Computed values

platinum cadmium phosphide (Pt5CdP) (space group P4/mmm, no. 123), (113) facet by r2SCAN meta-GGA -> work function Φ 5.16 eV
copper titanium sulfide (Cu2TiS4) (space group Imma, no. 74), (013) facet by r2SCAN meta-GGA -> work function Φ 5.69 eV
intermetallic LiPd2Ag(112) surface (space group I4/mmm, no. 139) by r2SCAN meta-GGA -> work function Φ 4.34 eV
zirconium digermanide(021) surface (space group Cmcm, no. 63) by r²SCAN+rVV10 -> work function Φ 4.72 eV
Heusler Pd2LiGe(111) surface by r2SCAN meta-GGA -> work function Φ 3.02 eV
intermetallic NbAu2(0001) surface (space group P6/mmm, no. 191) by r2SCAN meta-GGA -> work function Φ 4.42 eV
scandium copper oxide (Sc6Cu2O) (space group P21/c, no. 14), (10-2) facet by r2SCAN meta-GGA -> work function Φ 3.59 eV
niobium tungsten silicide (Nb4WSi3) (space group I4/mcm, no. 140), (321) facet by r2SCAN meta-GGA -> work function Φ 4.28 eV
intermetallic Ti4TaIr(101) surface (space group C2/m, no. 12) by r2SCAN meta-GGA -> work function Φ 3.74 eV
zirconium molybdenum germanide (ZrMoGe) (space group Pnma, no. 62), (112) facet by r2SCAN meta-GGA -> work function Φ 4.15 eV
intermetallic Ca3NiPd(101) surface (space group P21/m, no. 11), spin-restricted by r2SCAN meta-GGA -> work function Φ 2.64 eV
Y4Se3S2(101) surface (space group C2/m, no. 12) by r2SCAN meta-GGA -> work function Φ 3.12 eV
intermetallic WAl(331) surface (space group Fd-3m, no. 227) by r2SCAN meta-GGA -> work function Φ 4.71 eV
intermetallic Hf3Co(041) surface (space group Cmcm, no. 63), spin-restricted by DFT (PBEsol) -> work function Φ 3.70 eV
TaRuP (space group Pnma), (012) surface by r2SCAN meta-GGA -> work function Φ 4.30 eV
zirconium nitride (Zr3N) (space group P6322, no. 182), (30-31) facet by r2SCAN meta-GGA -> work function Φ 3.04 eV
Ti4C3N(01-18) surface (space group R-3m, no. 166) by r²SCAN+rVV10 -> work function Φ 3.94 eV
intermetallic TmPt3Ga2(10-14) surface (space group P63/mmc, no. 194) by r2SCAN meta-GGA -> work function Φ 4.31 eV
V3Te (space group Pm-3n), (310) surface by r2SCAN meta-GGA -> work function Φ 3.76 eV
intermetallic Ta2MoOs(331) surface (space group Fm-3m, no. 225) by r2SCAN meta-GGA -> work function Φ 4.19 eV
lanthanum platinum gallium silicide (La2Pt3GaSi4) (space group P-4m2, no. 115), (112) facet by r2SCAN meta-GGA -> work function Φ 3.96 eV
intermetallic Ti2Be2Ga(111) surface (space group P4/mbm, no. 127) by r2SCAN meta-GGA -> work function Φ 4.21 eV
intermetallic Os2Ir(130) surface (space group Cmcm, no. 63) by r2SCAN meta-GGA -> work function Φ 5.23 eV
B2 HgCa(110) surface by r²SCAN+rVV10 -> work function Φ 3.26 eV
intermetallic LaIr(20-21) surface (space group P63/mmc, no. 194) by r2SCAN meta-GGA -> work function Φ 2.74 eV
GeSiTe3(10-13) surface (space group P-31m, no. 162) by r2SCAN meta-GGA -> work function Φ 4.93 eV
scandium indium nitride (Sc3InN2) (space group P63/mmc, no. 194), (10-10) facet by r²SCAN+rVV10 -> work function Φ 3.29 eV
AlNb2C MAX phase(10-10) surface by r2SCAN meta-GGA -> work function Φ 4.08 eV
magnesium hafnium boride (MgHfB4) (space group P6/mmm, no. 191), (0001) facet by r2SCAN meta-GGA -> work function Φ 3.52 eV
intermetallic BaPtIn2(041) surface (space group Cmcm, no. 63) by r2SCAN meta-GGA -> work function Φ 3.11 eV
Ho2Nb3Si4 (space group P21/c), (30-2) surface by r2SCAN meta-GGA -> work function Φ 3.76 eV
YbNiBi (space group F-43m), (100) surface by r²SCAN+rVV10 -> work function Φ 3.84 eV